Computed values

monoclinic LiLa₂RuO₆ (P2₁/c, #14) was studied in PBE+rVV10L, where its net magnetic moment equals 0.30 μB per atom. Within DFT-PBEsol, RhPd (R-3m) (+2.25% biaxial strain in the (0001) plane, other dimensions held) is found to have a mean distance to the nearest neighbour of 2.688 Å, a shortest distance from Pd to its first shell of neighbours of 2.741 Å and a longest distance from Pd to its first shell of neighbours of 2.791 Å. Within DFT (LDA), rhombohedral BP (R-3m, #166) is found to have a mean electron effective mass of 0.34 electron masses. In the lab, BP (zincblende, F-43m) shows an electron mass of 0.67 m_e (300 K). Ag (Fm-3m) (-1% uniaxial strain along [001]) was studied in DFT-PBEsol, where its density of states within about 0.2 eV of the Fermi level equals 0.263 states/eV per atom, its mean Fermi velocity equals 14.22 10⁵ m/s, its energy relative to the unstrained cell equals -0.070 meV/atom and its uniaxial stress, positive in tension equals -0.256 GPa.